Computed values

Within vdW-DF-cx, a (101) thin film of CrAl4 (~12 Å thick ({215} of the parent tetragonal lattice)) (remark: doubtful) is found to have a WF of 4.31 eV.
Within N12, a (110) thin film of Au5CuBi4 (~12 Å thick, outermost Bi replaced by Sb) is found to have a WF of 4.22 eV.
A 2D sheet of monoclinic Sn4PtS10 (C2/m) (thickness 1 layer) was studied in r2SCAN+D3(BJ), where its electron affinity χ equals 4.84 eV.
the (110) tetragonal YSc2Al surface (P4mm) (7.0 Å thick layer) was studied in BEEF-vdW, where its electronic density of states near the Fermi level (within about 0.2 eV) equals 1.590 states/eV per atom.
Within DFT-r2SCAN, the (110) tetragonal Y5RuCu4 surface (P4/mmm) (9.6 Å thick layer) is found to have a γ_surf of 1.24 J/m^2.
Neutral Ga on the Au site (4-fold site) in tetragonal Ba2Au3InGa4 (P-4m2) (vs. pure elements, 30 atoms/cell) was studied in DFT-r2SCAN, where its E_f equals 0.19 eV.
Within HISS, La3Pt2CuIn3 (P-62m) is found to have a calculated band gap of 0.00 eV.
The (111) surface of In3Sn (Pm-3m) (10.8 Å film) was studied in LDA (VWN) (remark: doubtful: it includes the strain energy of another functional's geometry), where its γ_surf equals 0.48 J/m^2.